{"compound": "Mg3NiPd2Ga3", "space_group": "#189", "method": "r2SCAN", "real part of the dielectric constant at a wavelength of 633 nm": -16, "imaginary part of the relative permittivity at 633 nm": 15}
{"compound": "LiGeF5", "space_group": "#15", "method": "r2SCAN", "ΔE(VB1–VB2) [eV]": 0.00}